Calculated properties

Cr₂Ca₂O₅ (P4/mmm, No. 123); MACE-MPA-0 (machine-learned potential) (remark: not the ground state); Hill-averaged shear modulus G_H: 48.61 GPa; Young's modulus E in the Hill approximation: 129.7 GPa; C11: 226.4 GPa; C12: 174.7 GPa; C13: 66.65 GPa; C33: 163.3 GPa
Nb₃HfN₂ (P4mm, No. 99); PET-OMat-S (machine-learned potential); Hill-averaged shear modulus G_H: 80.54 GPa; Young's modulus E in the Hill approximation: 213.8 GPa; C11: 315.2 GPa; C12: 165.6 GPa; C13: 159.7 GPa; C33: 267.4 GPa
BeCdMg₃SeTe₄ (Cm, No. 8); MACE-MPA-0 (machine-learned potential); Hill-averaged shear modulus G_H: 14.52 GPa; Young's modulus E in the Hill approximation: 38.92 GPa; Hill-averaged Poisson ratio: 0.340; longitudinal wave speed c_L in a polycrystal: 3.773 km s⁻¹; polycrystalline transverse sound velocity: 1.857 km s⁻¹; elastic-constant Debye temperature T_D: 197.8 K
TaMg₂N₃ (C2/c, No. 15); MACE-MPA-0 (machine-learned potential); Hill-averaged shear modulus G_H: 63.50 GPa; Young's modulus E in the Hill approximation: 162.2 GPa; Hill-averaged Poisson ratio: 0.277; longitudinal wave speed c_L in a polycrystal: 5.838 km s⁻¹; polycrystalline transverse sound velocity: 3.241 km s⁻¹; elastic-constant Debye temperature T_D: 463.9 K
YSc4GaN6 (P2/m); SevenNet-l3i5 (machine-learned potential); Hill-averaged shear modulus G_H: 113.6 GPa; Young's modulus E in the Hill approximation: 283.9 GPa; Hill-averaged Poisson ratio: 0.249; longitudinal wave speed c_L in a polycrystal: 8.300 km s⁻¹; polycrystalline transverse sound velocity: 4.797 km s⁻¹; elastic-constant Debye temperature T_D: 695.6 K
Pd₃W (Pm3̄n, No. 223), on the lattice of WNi3; PET-OMat-S (machine-learned potential); Hill-averaged shear modulus G_H: 134.6 GPa; Young's modulus E in the Hill approximation: 378.6 GPa; C11: 1185 GPa; C12: 416.1 GPa; C44: 54.37 GPa; Hill-averaged Poisson ratio: 0.406
HfZr7B4N4 (Cm); PET-OMat-S (machine-learned potential); Hill-averaged shear modulus G_H: 125.1 GPa; Young's modulus E in the Hill approximation: 309.6 GPa; Hill-averaged Poisson ratio: 0.238; longitudinal wave speed c_L in a polycrystal: 7.016 km s⁻¹; polycrystalline transverse sound velocity: 4.115 km s⁻¹; elastic-constant Debye temperature T_D: 579.5 K
Rh₁₀CrV (Imm2, No. 44); SevenNet-0 (machine-learned potential); Hill-averaged shear modulus G_H: 52.89 GPa; Young's modulus E in the Hill approximation: 147.9 GPa; Hill-averaged Poisson ratio: 0.398; longitudinal wave speed c_L in a polycrystal: 5.294 km s⁻¹; polycrystalline transverse sound velocity: 2.176 km s⁻¹; elastic-constant Debye temperature T_D: 304.0 K
Ni₃CoTa₄Si₄ (Pmm2, No. 25); PET-OMat-S (machine-learned potential) (remark: doubtful: the cell is unstable against strain in DFT); Hill-averaged shear modulus G_H: 55.48 GPa; Young's modulus E in the Hill approximation: 149.7 GPa; Hill-averaged Poisson ratio: 0.350; longitudinal wave speed c_L in a polycrystal: 4.973 km s⁻¹; polycrystalline transverse sound velocity: 2.391 km s⁻¹; elastic-constant Debye temperature T_D: 322.6 K
HgCu₂GeSTe₃ (Cm, No. 8); MACE-MPA-0 (machine-learned potential); Hill-averaged shear modulus G_H: 16.43 GPa; Young's modulus E in the Hill approximation: 43.68 GPa; Hill-averaged Poisson ratio: 0.329; longitudinal wave speed c_L in a polycrystal: 3.234 km s⁻¹; polycrystalline transverse sound velocity: 1.632 km s⁻¹; elastic-constant Debye temperature T_D: 180.7 K
La2S2Se (R-3m); PET-OMat-S+D3(BJ) (machine-learned potential); Hill-averaged shear modulus G_H: 32.38 GPa; Young's modulus E in the Hill approximation: 78.86 GPa; C11: 87.21 GPa; C12: 34.21 GPa; C13: 23.41 GPa; C33: 83.38 GPa
AgY₂Mg (I4̄m2, No. 119); PET-OMAD-S (machine-learned potential); Hill-averaged shear modulus G_H: 21.61 GPa; Young's modulus E in the Hill approximation: 56.52 GPa; maximum zone-centre vibrational frequency of the computational cell: 244.0 cm⁻¹; energy relative to the ordered P4mm structure: 24.63 meV atom⁻¹; Hill-averaged Poisson ratio: 0.308; longitudinal wave speed c_L in a polycrystal: 3.859 km s⁻¹
FeZr₂N (P6₃/mmc, No. 194); PET-OMat-S (machine-learned potential); Hill-averaged shear modulus G_H: 59.90 GPa; Young's modulus E in the Hill approximation: 158.4 GPa; C11: 228.9 GPa; C12: 100.8 GPa; C13: 99.03 GPa; C33: 291.2 GPa
Nb4Mo3Ni2 (P-3m1); PET-OMat-S (machine-learned potential); Hill-averaged shear modulus G_H: 49.66 GPa; Young's modulus E in the Hill approximation: 137.1 GPa; C11: 269.0 GPa; C12: 157.3 GPa; C13: 147.8 GPa; C33: 267.4 GPa
PtS₂O₈ (C2/m, No. 12); rev-vdW-DF2; Hill-averaged shear modulus G_H: 10.13 GPa; Young's modulus E in the Hill approximation: 26.16 GPa; Hill-averaged Poisson ratio: 0.291
YBaSe₂H (P4/mmm, No. 123), on the lattice of BaYSe2F; r²SCAN; Hill-averaged shear modulus G_H: 29.43 GPa; Young's modulus E in the Hill approximation: 72.98 GPa; C11: 120.7 GPa; C12: 29.46 GPa; C13: 12.27 GPa